Calculated properties

r2SCAN predicts that monoclinic Sn₂Zn₂KCs₃ (space group No. 6) has an effective mass of holes in the a direction of 1.2 mₑ, a hole effective mass along the b axis of 1.6 mₑ and a m_h* (⊥ ab plane) of 5.6 mₑ.